Computed values

Crystal; System; Theory; Remark; Result
non-crystalline In-Zn oxide of metal composition In:Zn = 1:2; "O atom (bonded to 1 In and 3 Zn; 3.16 Å from the defect) at an O vacancy holding two H (charge +2; as one H on metal and a hydroxyl; the missing O was bonded to 2 In and 2 Zn; nearest metals Zn at 1.9 Å, In at 2.4 Å, Zn at 2.7 Å, In at 2.7 Å and Zn at 3.1 Å)"; HSE06 on r2SCAN geometries; "such values missed their lab check; a learned potential made the glass"; quadrupole coupling C_Q of ¹⁷O -2.62 MHz
non-crystalline In-Ga oxide of metal composition In:Ga = 1:2; "O atom (bonded to 1 In and 2 Ga; 3.41 Å from the defect) at interstitial H (charge -1; as a hydroxyl; nearest metals Ga at 2.4 Å, Ga at 2.6 Å, In at 2.6 Å, Ga at 2.7 Å and In at 3.0 Å)"; r²SCAN; "such values missed their lab check; a learned potential made the glass; metals trap two of the electrons, and in HSE06 such forms are almost never as stable as charge +1"; "quadrupole coupling C_Q of ¹⁷O 2.40 MHz; field-gradient asymmetry η 0.51"
amorphous In-Ga-Zn oxide (In:Ga:Zn = 1:4:1); "O atom (bonded to 3 Ga and 1 Zn; 2.84 Å from the defect) at interstitial H (charge +1; as a hydroxyl; nearest metals Zn at 2.5 Å, Ga at 2.6 Å, In at 2.6 Å, Ga at 2.8 Å and Ga at 2.8 Å)"; HSE06 on r2SCAN geometries; "such values missed their lab check; a learned potential made the glass; includes a lasting rearrangement of the glass"; quadrupole coupling C_Q of ¹⁷O 2.11 MHz
amorphous mixed oxide of indium, gallium and zinc in the atomic proportions 4:1:1; "O atom (bonded to 2 In and 1 Ga; 2.96 Å from the defect) at interstitial H (charge -1; as H on metal; nearest metals Zn at 1.8 Å, In at 1.8 Å, Zn at 3.2 Å, Ga at 3.4 Å and Ga at 3.7 Å)"; LAK on r2SCAN geometries; "such values missed their lab check; a learned potential made the glass; usually not the lowest form at this charge; includes a lasting rearrangement of the glass"; quadrupole coupling C_Q of ¹⁷O 5.52 MHz
non-crystalline Ga-Zn oxide of metal composition Ga:Zn = 1:2; "O atom (neighbours Ga at 1.89 Å (which has 4 O), Zn at 1.91 Å (3 O), Zn at 2.08 Å (4 O), Zn at 2.11 Å (4 O); 2.95 Å from the defect) at an O vacancy holding one H (charge +1; as H on metal; the missing O was bonded to 1 Ga and 2 Zn; nearest metals Ga at 1.8 Å, Zn at 1.9 Å, Zn at 2.6 Å, Zn at 3.4 Å and Ga at 3.4 Å)"; r²SCAN; "such values missed their lab check; a learned potential made the glass"; "quadrupole coupling C_Q of ¹⁷O 2.15 MHz; field-gradient asymmetry η 0.81"
non-crystalline In-Ga oxide of metal composition In:Ga = 1:1; "O atom (bonded to 2 In and 1 Ga; 3.39 Å from the defect) at interstitial H (charge -1; as H on metal; nearest metals In at 1.8 Å, In at 2.0 Å, Ga at 3.1 Å, Ga at 3.5 Å and Ga at 3.7 Å)"; HSE06 on r2SCAN geometries; "such values missed their lab check; a learned potential made the glass; usually not the lowest form at this charge"; quadrupole coupling C_Q of ¹⁷O 5.72 MHz
reduced-density amorphous InGaZnO₄ (ρ = 5.53 g cm⁻³); "O atom (bonded to 3 In; 2.63 Å from the defect) at an O vacancy with one H 2.7 Å away (charge -1; as H on metal; the missing O was bonded to 2 In and 1 Zn; the metals nearest to the vacant site are Zn at 1.7 Å, In at 1.7 Å, In at 2.3 Å, Zn at 3.2 Å and In at 3.3 Å)"; HSE06 on r2SCAN geometries; "such values missed their lab check; a learned potential made the glass; metals trap two of the electrons, and in HSE06 such forms are almost never as stable as charge +1; the sign means little, as η is near 1"; quadrupole coupling C_Q of ¹⁷O 3.63 MHz
non-crystalline In-Ga oxide of metal composition In:Ga = 1:5; O atom (bonded to 1 In and 2 Ga at 1.88 to 2.10 Å), melt-quench model no. 3, without defects; r²SCAN; "such values missed their lab check; a learned potential made the glass"; "quadrupole coupling C_Q of ¹⁷O 6.77 MHz; field-gradient asymmetry η 0.28"